[r²SCAN+rVV10] a-HfO₂ slab with 6.7 surface OH per nm², reaction O-H* + Y(MeCp)3 → O-Y(MeCp)2* + MeCpH (Y(MeCp)3 = tris(methylcyclopentadienyl)yttrium), supercell area of 1.19 nm² (remark: one patch of a glass that a learned potential made): Bader charge on the reacting H atom in the transition state = 0.43 e, Bader charge on the reacting Y atom in the transition state = 2.02 e